## Pb2Bi2Po2S3 [P-3m1]
r2SCAN with spin-orbit coupling results
E_g (r2SCAN+SOC): 0.00 eV